Simulation summary

Calculations on gaseous Mo(N(CH3)2)4 (10 Pa in 100 Pa N2) with unimolecular rate theory on ωB97M-V//PBE0-D3(BJ) (remark: this method missed its lab check on main-group rates) yield a log10 of an upper bound on the total one-step unimolecular decomposition rate in s⁻¹ at 100 °C of -5.4, a log10 of an upper bound on the total one-step unimolecular decomposition rate in s⁻¹ at 200 °C of -1.0, a log10 of an upper bound on the total one-step unimolecular decomposition rate in s⁻¹ at 300 °C of 2.5, a log10 of an upper bound on the total one-step unimolecular decomposition rate in s⁻¹ at 400 °C of 5.1 and a lower bound on decomposition temperature T_dec, defined by a total one-step unimolecular rate of 0.01 s⁻¹ of 175 °C. Calculations on gaseous CH3CCCCH (10 Pa in 100 Pa of N2) with unimolecular rate theory on PBE0-D3(BJ) (remark: the same calculation in ωB97M-V missed its lab check on main-group rates; faster routes may be missing) yield a log10 of an upper bound on the total one-step unimolecular decomposition rate in s⁻¹ at 100 °C of -31.4, a log10 of an upper bound on the total one-step unimolecular decomposition rate in s⁻¹ at 200 °C of -21.1, a log10 of an upper bound on the total one-step unimolecular decomposition rate in s⁻¹ at 300 °C of -14.4, a log10 of an upper bound on the total one-step unimolecular decomposition rate in s⁻¹ at 400 °C of -9.7 and a lower bound on decomposition temperature T_dec, defined by a total one-step unimolecular rate of 0.01 s⁻¹ of 675 °C. With unimolecular rate theory on CCSD(T)//PBE0-D3(BJ), we obtain for gaseous Hacac (10 Pa in 100 Pa of N2, Hacac: acetylacetone (enol)) (remark: the same calculation in ωB97M-V missed its lab check on main-group rates; faster routes may be missing) a log10 of an upper bound on the total one-step unimolecular decomposition rate in s⁻¹ at 100 °C of -33.3, a log10 of an upper bound on the total one-step unimolecular decomposition rate in s⁻¹ at 200 °C of -22.3, a log10 of an upper bound on the total one-step unimolecular decomposition rate in s⁻¹ at 300 °C of -15.2, a log10 of an upper bound on the total one-step unimolecular decomposition rate in s⁻¹ at 400 °C of -10.1 and a lower bound on decomposition temperature T_dec, defined by a total one-step unimolecular rate of 0.01 s⁻¹ of 665 °C. Calculations on gaseous Rh(CH2CHCHCH2)Cp (10 Pa in 100 Pa N2) with unimolecular rate theory on r2SCAN-D4//PBE0-D3(BJ) (remark: the same calculation in ωB97M-V missed its lab check on main-group rates; the fastest channel needs a change of spin, so may be far slower) yield a log10 of an upper bound on the total one-step unimolecular decomposition rate in s⁻¹ at 100 °C of -28.1, a log10 of an upper bound on the total one-step unimolecular decomposition rate in s⁻¹ at 200 °C of -17.8, a log10 of an upper bound on the total one-step unimolecular decomposition rate in s⁻¹ at 300 °C of -11.2, a log10 of an upper bound on the total one-step unimolecular decomposition rate in s⁻¹ at 400 °C of -6.5 and a lower bound on decomposition temperature T_dec, defined by a total one-step unimolecular rate of 0.01 s⁻¹ of 540 °C. Calculations on gaseous cyclo[C(CH2CH3)(SiCl3)CHCHCHCH] (10 Pa in 100 Pa N2) with unimolecular rate theory on r2SCAN-D4//PBE0-D3(BJ) (remark: the same calculation in ωB97M-V missed its lab check on main-group rates; faster routes may be missing) yield a log10 of an upper bound on the total one-step unimolecular decomposition rate in s⁻¹ at 100 °C of -14.7, a log10 of an upper bound on the total one-step unimolecular decomposition rate in s⁻¹ at 200 °C of -7.1, a log10 of an upper bound on the total one-step unimolecular decomposition rate in s⁻¹ at 300 °C of -2.1, a log10 of an upper bound on the total one-step unimolecular decomposition rate in s⁻¹ at 400 °C of 1.3 and a lower bound on decomposition temperature T_dec, defined by a total one-step unimolecular rate of 0.01 s⁻¹ of 305 °C. With unimolecular rate theory on ωB97M(2)//PBE0-D3(BJ), we obtain for gaseous NH2CH2CH2NH2 (10 Pa in 100 Pa N2) (remark: the same calculation in ωB97M-V missed its lab check on main-group rates) a log10 of an upper bound on the total one-step unimolecular decomposition rate in s⁻¹ at 100 °C of -25.3, a log10 of an upper bound on the total one-step unimolecular decomposition rate in s⁻¹ at 200 °C of -15.9, a log10 of an upper bound on the total one-step unimolecular decomposition rate in s⁻¹ at 300 °C of -9.7, a log10 of an upper bound on the total one-step unimolecular decomposition rate in s⁻¹ at 400 °C of -5.5 and a lower bound on decomposition temperature T_dec, defined by a total one-step unimolecular rate of 0.01 s⁻¹ of 520 °C. Calculations on gaseous MoO2Br (10 Pa in 100 Pa of N2) with unimolecular rate theory on ωB97M(2)//PBE0-D3(BJ) (remark: the same calculation in ωB97M-V missed its lab check on main-group rates) yield a log10 of an upper bound on the total one-step unimolecular decomposition rate in s⁻¹ at 100 °C of -41.0, a log10 of an upper bound on the total one-step unimolecular decomposition rate in s⁻¹ at 200 °C of -29.7, a log10 of an upper bound on the total one-step unimolecular decomposition rate in s⁻¹ at 300 °C of -22.4 and a log10 of an upper bound on the total one-step unimolecular decomposition rate in s⁻¹ at 400 °C of -17.4. With unimolecular rate theory on PBE0-D3(BJ), we obtain for gaseous Al(C2H5)2(hfac) (10 Pa in 100 Pa of N2, hfac: hexafluoroacetylacetonate) (remark: the same calculation in ωB97M-V missed its lab check on main-group rates; faster routes may be missing) a log10 of an upper bound on the total one-step unimolecular decomposition rate in s⁻¹ at 100 °C of -11.1, a log10 of an upper bound on the total one-step unimolecular decomposition rate in s⁻¹ at 200 °C of -4.5, a log10 of an upper bound on the total one-step unimolecular decomposition rate in s⁻¹ at 300 °C of -0.2, a log10 of an upper bound on the total one-step unimolecular decomposition rate in s⁻¹ at 400 °C of 2.9 and a lower bound on decomposition temperature T_dec, defined by a total one-step unimolecular rate of 0.01 s⁻¹ of 255 °C. Calculations on gaseous WOI3 (10 Pa in 100 Pa N2) with unimolecular rate theory on PBE0-D3(BJ) (remark: the same calculation in ωB97M-V missed its lab check on main-group rates) yield a log10 of an upper bound on the total one-step unimolecular decomposition rate in s⁻¹ at 100 °C of -17.8, a log10 of an upper bound on the total one-step unimolecular decomposition rate in s⁻¹ at 200 °C of -11.1, a log10 of an upper bound on the total one-step unimolecular decomposition rate in s⁻¹ at 300 °C of -6.9, a log10 of an upper bound on the total one-step unimolecular decomposition rate in s⁻¹ at 400 °C of -4.1 and a lower bound on decomposition temperature T_dec, defined by a total one-step unimolecular rate of 0.01 s⁻¹ of 505 °C. Calculations on gaseous NbI3 (10 Pa in 100 Pa N2) with unimolecular rate theory on ωB97M-V//PBE0-D3(BJ) (remark: this method missed its lab check on main-group rates) yield a log10 of an upper bound on the total one-step unimolecular decomposition rate in s⁻¹ at 100 °C of -23.6, a log10 of an upper bound on the total one-step unimolecular decomposition rate in s⁻¹ at 200 °C of -16.1, a log10 of an upper bound on the total one-step unimolecular decomposition rate in s⁻¹ at 300 °C of -11.3, a log10 of an upper bound on the total one-step unimolecular decomposition rate in s⁻¹ at 400 °C of -8.0 and a lower bound on decomposition temperature T_dec, defined by a total one-step unimolecular rate of 0.01 s⁻¹ of 725 °C. Calculations on gaseous CH3C(CH2)NC(CH3)NC(CH3)CH3 (10 Pa in 100 Pa N2) with unimolecular rate theory on PBE0-D3(BJ) (remark: the same calculation in ωB97M-V missed its lab check on main-group rates; faster routes may be missing) yield a log10 of an upper bound on the total one-step unimolecular decomposition rate in s⁻¹ at 100 °C of -25.2, a log10 of an upper bound on the total one-step unimolecular decomposition rate in s⁻¹ at 200 °C of -15.6, a log10 of an upper bound on the total one-step unimolecular decomposition rate in s⁻¹ at 300 °C of -9.3, a log10 of an upper bound on the total one-step unimolecular decomposition rate in s⁻¹ at 400 °C of -4.9 and a lower bound on decomposition temperature T_dec, defined by a total one-step unimolecular rate of 0.01 s⁻¹ of 490 °C. With unimolecular rate theory on CCSD(T)//PBE0-D3(BJ), we obtain for gaseous CH2CCO (10 Pa in 100 Pa of N2) (remark: the same calculation in ωB97M-V missed its lab check on main-group rates; faster routes may be missing) a log10 of an upper bound on the total one-step unimolecular decomposition rate in s⁻¹ at 100 °C of -9.2, a log10 of an upper bound on the total one-step unimolecular decomposition rate in s⁻¹ at 200 °C of -4.7, a log10 of an upper bound on the total one-step unimolecular decomposition rate in s⁻¹ at 300 °C of -1.9, a log10 of an upper bound on the total one-step unimolecular decomposition rate in s⁻¹ at 400 °C of 0.0 and a lower bound on decomposition temperature T_dec, defined by a total one-step unimolecular rate of 0.01 s⁻¹ of 295 °C. With unimolecular rate theory on ωB97M-V//PBE0-D3(BJ), we obtain for gaseous CH3CHCHN(CH3)CH3 (10 Pa in 100 Pa N2) (remark: this method missed its lab check on main-group rates; faster routes may be missing) a log10 of an upper bound on the total one-step unimolecular decomposition rate in s⁻¹ at 100 °C of -19.7, a log10 of an upper bound on the total one-step unimolecular decomposition rate in s⁻¹ at 200 °C of -11.6, a log10 of an upper bound on the total one-step unimolecular decomposition rate in s⁻¹ at 300 °C of -6.3, a log10 of an upper bound on the total one-step unimolecular decomposition rate in s⁻¹ at 400 °C of -2.5 and a lower bound on decomposition temperature T_dec, defined by a total one-step unimolecular rate of 0.01 s⁻¹ of 420 °C. With unimolecular rate theory on ωB97M(2)//PBE0-D3(BJ), we obtain for gaseous SiCl2I2 (10 Pa in 100 Pa N2) (remark: the same calculation in ωB97M-V missed its lab check on main-group rates) a log10 of an upper bound on the total one-step unimolecular decomposition rate in s⁻¹ at 100 °C of -24.6, a log10 of an upper bound on the total one-step unimolecular decomposition rate in s⁻¹ at 200 °C of -16.4, a log10 of an upper bound on the total one-step unimolecular decomposition rate in s⁻¹ at 300 °C of -11.2, a log10 of an upper bound on the total one-step unimolecular decomposition rate in s⁻¹ at 400 °C of -7.6 and a lower bound on decomposition temperature T_dec, defined by a total one-step unimolecular rate of 0.01 s⁻¹ of 675 °C. Calculations on gaseous AlBrCl2 (10 Pa in 100 Pa N2) with unimolecular rate theory on ωB97M(2)//PBE0-D3(BJ) (remark: the same calculation in ωB97M-V missed its lab check on main-group rates) yield a log10 of an upper bound on the total one-step unimolecular decomposition rate in s⁻¹ at 100 °C of -43.3, a log10 of an upper bound on the total one-step unimolecular decomposition rate in s⁻¹ at 200 °C of -31.5, a log10 of an upper bound on the total one-step unimolecular decomposition rate in s⁻¹ at 300 °C of -23.8 and a log10 of an upper bound on the total one-step unimolecular decomposition rate in s⁻¹ at 400 °C of -18.5. With unimolecular rate theory on r2SCAN-D4//PBE0-D3(BJ), we obtain for gaseous CuF (10 Pa in 100 Pa N2) (remark: the same calculation in ωB97M-V missed its lab check on main-group rates) a log10 of an upper bound on the total one-step unimolecular decomposition rate in s⁻¹ at 100 °C of -50.4, a log10 of an upper bound on the total one-step unimolecular decomposition rate in s⁻¹ at 200 °C of -38.3, a log10 of an upper bound on the total one-step unimolecular decomposition rate in s⁻¹ at 300 °C of -30.5 and a log10 of an upper bound on the total one-step unimolecular decomposition rate in s⁻¹ at 400 °C of -24.9. With unimolecular rate theory on r2SCAN-D4//PBE0-D3(BJ), we obtain for gaseous cyclo[C(CH3)(SiH3)CHCHCHCH] (10 Pa in 100 Pa N2) (remark: the same calculation in ωB97M-V missed its lab check on main-group rates; faster routes may be missing) a log10 of an upper bound on the total one-step unimolecular decomposition rate in s⁻¹ at 100 °C of -15.1, a log10 of an upper bound on the total one-step unimolecular decomposition rate in s⁻¹ at 200 °C of -7.8, a log10 of an upper bound on the total one-step unimolecular decomposition rate in s⁻¹ at 300 °C of -3.1, a log10 of an upper bound on the total one-step unimolecular decomposition rate in s⁻¹ at 400 °C of 0.1 and a lower bound on decomposition temperature T_dec, defined by a total one-step unimolecular rate of 0.01 s⁻¹ of 330 °C. Calculations on gaseous MoCl3 (10 Pa in 100 Pa N2) with unimolecular rate theory on PBE0-D3(BJ) (remark: the same calculation in ωB97M-V missed its lab check on main-group rates) yield a log10 of an upper bound on the total one-step unimolecular decomposition rate in s⁻¹ at 100 °C of -39.4, a log10 of an upper bound on the total one-step unimolecular decomposition rate in s⁻¹ at 200 °C of -28.4, a log10 of an upper bound on the total one-step unimolecular decomposition rate in s⁻¹ at 300 °C of -21.3 and a log10 of an upper bound on the total one-step unimolecular decomposition rate in s⁻¹ at 400 °C of -16.4. With unimolecular rate theory on r2SCAN-D4//PBE0-D3(BJ), we obtain for gaseous SiBr3N(CH3)2 (10 Pa in 100 Pa N2) (remark: the same calculation in ωB97M-V missed its lab check on main-group rates) a log10 of an upper bound on the total one-step unimolecular decomposition rate in s⁻¹ at 100 °C of -25.4, a log10 of an upper bound on the total one-step unimolecular decomposition rate in s⁻¹ at 200 °C of -15.9, a log10 of an upper bound on the total one-step unimolecular decomposition rate in s⁻¹ at 300 °C of -9.7, a log10 of an upper bound on the total one-step unimolecular decomposition rate in s⁻¹ at 400 °C of -5.3 and a lower bound on decomposition temperature T_dec, defined by a total one-step unimolecular rate of 0.01 s⁻¹ of 505 °C. With unimolecular rate theory on PBE0-D3(BJ), we obtain for gaseous AlCpI2 (10 Pa in 100 Pa N2) (remark: the same calculation in ωB97M-V missed its lab check on main-group rates) a log10 of an upper bound on the total one-step unimolecular decomposition rate in s⁻¹ at 100 °C of -24.4, a log10 of an upper bound on the total one-step unimolecular decomposition rate in s⁻¹ at 200 °C of -15.1, a log10 of an upper bound on the total one-step unimolecular decomposition rate in s⁻¹ at 300 °C of -9.1, a log10 of an upper bound on the total one-step unimolecular decomposition rate in s⁻¹ at 400 °C of -4.8 and a lower bound on decomposition temperature T_dec, defined by a total one-step unimolecular rate of 0.01 s⁻¹ of 490 °C. With unimolecular rate theory on PBE0-D3(BJ), we obtain for gaseous TiF4 (10 Pa in 100 Pa of N2) (remark: the same calculation in ωB97M-V missed its lab check on main-group rates) a log10 of an upper bound on the total one-step unimolecular decomposition rate in s⁻¹ at 100 °C of -58.2, a log10 of an upper bound on the total one-step unimolecular decomposition rate in s⁻¹ at 200 °C of -42.4, a log10 of an upper bound on the total one-step unimolecular decomposition rate in s⁻¹ at 300 °C of -32.3 and a log10 of an upper bound on the total one-step unimolecular decomposition rate in s⁻¹ at 400 °C of -25.3. With unimolecular rate theory on ωB97M-V//PBE0-D3(BJ), we obtain for gaseous RhCl(CO)2 (10 Pa in 100 Pa N2) (remark: this method missed its lab check on main-group rates; faster routes may be missing) a log10 of an upper bound on the total one-step unimolecular decomposition rate in s⁻¹ at 100 °C of -8.0, a log10 of an upper bound on the total one-step unimolecular decomposition rate in s⁻¹ at 200 °C of -2.4, a log10 of an upper bound on the total one-step unimolecular decomposition rate in s⁻¹ at 300 °C of 1.3, a log10 of an upper bound on the total one-step unimolecular decomposition rate in s⁻¹ at 400 °C of 3.8 and a lower bound on decomposition temperature T_dec, defined by a total one-step unimolecular rate of 0.01 s⁻¹ of 210 °C. Calculations on gaseous TaBr5 (10 Pa in 100 Pa N2) with unimolecular rate theory on ωB97M-V//PBE0-D3(BJ) (remark: this method missed its lab check on main-group rates) yield a log10 of an upper bound on the total one-step unimolecular decomposition rate in s⁻¹ at 100 °C of -17.5, a log10 of an upper bound on the total one-step unimolecular decomposition rate in s⁻¹ at 200 °C of -10.3, a log10 of an upper bound on the total one-step unimolecular decomposition rate in s⁻¹ at 300 °C of -5.7, a log10 of an upper bound on the total one-step unimolecular decomposition rate in s⁻¹ at 400 °C of -2.6 and a lower bound on decomposition temperature T_dec, defined by a total one-step unimolecular rate of 0.01 s⁻¹ of 430 °C. Calculations on gaseous Ru(acac)3 (10 Pa in 100 Pa of N2, acac: acetylacetonate) with unimolecular rate theory on r2SCAN-D4//PBE0-D3(BJ) (remark: the same calculation in ωB97M-V missed its lab check on main-group rates) yield a log10 of an upper bound on the total one-step unimolecular decomposition rate in s⁻¹ at 100 °C of -14.5, a log10 of an upper bound on the total one-step unimolecular decomposition rate in s⁻¹ at 200 °C of -7.6, a log10 of an upper bound on the total one-step unimolecular decomposition rate in s⁻¹ at 300 °C of -3.1, a log10 of an upper bound on the total one-step unimolecular decomposition rate in s⁻¹ at 400 °C of 0.1 and a lower bound on decomposition temperature T_dec, defined by a total one-step unimolecular rate of 0.01 s⁻¹ of 330 °C.